DFT results

Q: What does r2SCAN give for the Cu18 P18 Sr17 Zn1 (010) surface [C2]?
A: The surface energy per unit area is 0.91 J/m2.

Q: What does r2SCAN give for Be7 Cd16 Mo1 O24 [Pm]?
A: The K$_{0}$ is 123 GPa.

Task: estimate the r²SCAN+U result for Ni2V4O9 [P-1].
Answer: highest magnetic moment on any atom 1.66 μ_B, volume magnetization μ$_{0M}$ 0.00 T and ferromagnetic stabilization energy relative to the lowest competing magnetic order -18 meV per magnetic atom

Q: What does r2SCAN give for the Cd2 Pm1 Sn1 (112) surface [P4/mmm]?
A: The electron work function is 3.48 eV.

Q: What does r2SCAN give for the Ti3 Zr4 (0001) surface [P6$_{3}$/m]?
A: The electron work function is 4.20 eV.

Q: What does r2SCAN give for Cu1 Ge2 La1 Li1 [I$\bar{4}$m2]?
A: The formation enthalpy is -0.65 eV per atom.

Q: What does r²SCANh give for InAl31Ge16S16 [P2]?
A: The magnetic moment is 0.00 Bohr magnetons per atom.

Task: estimate the PBEsol result for the Si1 Zr3 (130) surface [P4$_{2}$/n].
Answer: surface energy per unit area 2.03 J/m2

Q: What does HSE06 give for Cd1 F1 I1 O3 [P2$_{1}$2$_{1}$2$_{1}$]?
A: The magnetic moment is 0.00 Bohr magnetons per atom.

Task: estimate the r2SCAN result for Mg16Cr7NbN24 [Pm] (remark: the magnetic order is undecided).
Answer: highest magnetic moment on any atom 0.92 μ_B and volume magnetization μ$_{0M}$ 0.14 T

Task: estimate the r2SCAN result for YPaO4 [I41/amd].
Answer: K$_{0}$ 210 GPa

Task: estimate the r²SCAN+rVV10 result for Na2 S3 Zn2 [P2$_{1}$/c].
Answer: K$_{0}$ 42 GPa

Q: What does r2SCAN give for Y2WO6 [P212121]?
A: The ρ is 6.51 g/cm3, the energy relative to competing phases is 25 meV atom⁻¹ and the cohesive energy E$_{c}$ is 6.99 eV per atom.
Experimentally, Y2WO6 (P21/m) has a density of 6630 kg/m³.

Q: What does PBEsol give for Rh1 Ta1 [P4/mmm]?
A: The K$_{0}$ is 263 GPa.

Q: What does HSEsol give for Cd7 I40 Mg1 Rb24 [I$\bar{4}$m2]?
A: The volume is 43.5 Å^3/atom.

Q: What does HSE06 give for Br2 Ca3 Ge1 [C2/m]?
A: The magnetic moment is 0.00 Bohr magnetons per atom.

Task: estimate the r²SCAN+D4 result for YSbSe3 [Pnma].
Answer: calculated energy gap 1.46 eV

Task: estimate the HSE06, as a correction to r²SCAN+rVV10 result for the B1 Be1 Li1 O3 (001) surface [P$\bar{1}$].
Answer: IP_HSE06 7.68 eV and HSE06 electron affinity of the most stable surface -0.54 eV

Task: estimate the the Wannier-Mott model (on r²SCAN's masses and permittivity) result for rutile GeO$_{2}$ (remark: by the Wannier-Mott model).
Answer: calculated excitonic binding energy entering the optical bandgap 0.18 eV

Task: estimate the r2SCAN result for La7 Ni16 [I$\bar{4}$2m].
Answer: formation enthalpy -0.28 eV per atom

Q: What does r2SCAN give for As4 Be1 Cd1 Si2 [I$\bar{4}$]?
A: The K$_{0}$ is 75 GPa.

Task: estimate the r2SCAN result for LaAl5 [P6/mmm].
Answer: volume 20.0 Å^3/atom

Task: estimate the HSE06 result for As1 Sb3 Sn2 Zn2 [C2].
Answer: calculated energy gap 0.46 eV

Q: What does r2SCAN give for As1 Cu1 Si1 Zr1 [P4/nmm]?
A: The ρ is 6.63 g/cm3, the energy relative to competing phases is 13 meV atom⁻¹, the cohesive energy E$_{c}$ is 4.95 eV per atom and the density of states at the Fermi level is 0.15 per eV per atom.